| Compound | Symmetry | System | Method | Remark | Result |
|---|---|---|---|---|---|
| Li₂HgGeS₂Te₂ | Fmm2 | - | WC | doubtful: the gap is so narrow that the bands may be inverted | mean electron mass 0.21 m_e |
| SiGe₂S₆ | Fdd2 | - | PBEsol | - | energy of formation -0.46 eV/atom |
| ZrTe | P-6m2 | +2.4% biaxial strain in the (10-10) plane, other dimensions held | r²SCAN | - | density of states within about 0.2 eV of the Fermi level 0.149 states/eV per atom; energy relative to the unstrained cell 20.41 meV/atom; mean in-plane stress, positive in tension 5.318 GPa |
| Ga2SiSe | I-42d | -0.5% biaxial strain in the (100) plane | SevenNet-l3i5 (machine-learned potential) | - | volume 24.6 Å³/atom |
| InGaPAs | R3m | ε_biax = -3% in the (0001) plane | r²SCAN | - | lowest optical phonon at the zone centre (negative if imaginary) 42.03 cm⁻¹ |
| Ta6NiPt3 | Amm2 | -1.5% biaxial strain in the (100) plane | PET-OMat-S (machine-learned potential) | - | volume 16.5 Å³/atom |
| SrZn₂Al₂ | Fmmm | - | PBEsol | - | volume 19.9 Å³/atom |
| ScGaAu₂O₆ | P2/m | - | SCAN+rVV10 | - | hole mass (harmonic mean over directions) 2.661 m_e; energy of mixing from ScAuO3 and GaAuO3 in the Cmmm structure 14.69 meV/atom |